Simulation summary

Crystal	Space group	System	Functional	Remark	Surface formation energy [J m-2]	experimental value
corundum-type Ga2O3(0001)	-	6.8-Å-thick slab	DFT-LDA	doubtful: it includes the strain energy of another functional's geometry	1.1	-
scandium indium aluminum nitride ScInAl2N4	P3m1	(11-20) surface plane, 5.0-Å-thick slab	DFT (PBE)	doubtful: it includes the strain energy of another functional's geometry	1.5	-
Sc2TiSiO7	Cm	(010) surface, 12.9 Å film	WC	doubtful: it includes the strain energy of another functional's geometry	1.4	-
O2Ti-II(100)	Pbcn	9.1-Å-thick slab	DFT (PBE)	doubtful: it includes the strain energy of another functional's geometry	1.2	O2Ti (rutile, P42/mnm): mean surface energy = 2.2 J/m² (calorimetry)
CuAl3	Pm-3m	(111) surface, 11.4 Å film	PET-OMat-S (machine-learned potential)	-	0.7	-
L12 Ag3In(111)	-	12.2-Å-thick slab	SevenNet-0 (machine-learned potential)	-	0.6	-
cobalt nickel silicide CoNiSi2	P4/mmm	(110) surface plane, 5.9-Å-thick slab	SevenNet-0 (machine-learned potential)	-	0.5	-
alpha-CuInSe2(110)	-	8.2-Å-thick slab	revPBE+D3	doubtful: it includes the strain energy of another functional's geometry	0.6	-